Calculated properties

We ran r2SCAN+rVV10//rev-vdW-DF2 on scission of surface-bound CH3CO into surface-bound CH3 and CO on Ru(10-15) (remark: not checked against measurements) and found that its reaction energy (each species adsorbed separately) is -0.82 eV.

We ran rev-vdW-DF2 on the loss of one H atom from adsorbed NH3 to the Mo(110) surface, leaving NH2* and H*, at a CH2CHCH2 precoverage of 1.8 per nm² (simulation cell of 1.12 nm² in the surface plane) (remark: not checked against measurements) and found that its reaction energy (each species adsorbed separately) is -0.98 eV.

When the reaction O-H* + Ru(EtCp)2 → O-Ru(EtCp)* + EtCpH (Ru(EtCp)2 = bis(ethylcyclopentadienyl)ruthenium) at a full inhibitor layer of CF3COOH (bound by CF3COOH + OH* → C2O2F3* + H2O; 3.4 per nm²), less one molecule per cell, on amorphous SiO2 surface bearing 4.1 OH groups per nm² (lateral cell area: 1.45 nm²) is calculated with optB88-vdW//r2SCAN+rVV10 (remark: not checked against measurements; one patch of a glass that a learned potential made; the slab has a lower form), the reaction energy (from the separated reactants to the adsorbed products) is 0.63 eV.

We ran r2SCAN+rVV10//rev-vdW-DF2 on decomposition of adsorbed SiCl2CH3 to adsorbed CH3 and adsorbed SiCl2 on Ni/Si-terminated NiSi(111) (remark: not checked against measurements) and found that its reaction energy (each species adsorbed separately) is -0.52 eV.

When CH2C(O)CHCCHCH* + O* → CH2C(O)CHCCHC* + OH* on Rh(111) is calculated with rev-vdW-DF2 (remark: not checked against measurements), the reaction energy (each species adsorbed separately) is 0.32 eV.

When the reaction Si-H* + SiHCl3 → Si-Cl* + SiH2Cl2 on Si(110) surface with each topmost Si atom capped by one hydrogen atom (lateral cell area: 1.25 nm²) is calculated with HSE06-D3(BJ)//r2SCAN+rVV10 (remark: not checked against measurements), the reaction energy (from the separated reactants to the adsorbed products) is -0.42 eV, the reaction energy (from the separated reactants to the separated products) is -0.03 eV and the desorption energy of the gaseous product is 0.39 eV.

We ran optB88-vdW//rev-vdW-DF2 on the reaction CH3C(C)CH* → CH3CC* + CH* on Al-terminated γ-TiAl(110) (remark: not checked against measurements) and found that its reaction energy (each species adsorbed separately) is -0.39 eV.

We ran optB88-vdW//rev-vdW-DF2 on the fragmentation of adsorbed Mo(PF3)2 into Mo(PF3) and PF3 adspecies on Si-terminated Mo3Si(110) (remark: this method puts whole depositions too far uphill) and found that its reaction energy (each species adsorbed separately) is 0.07 eV.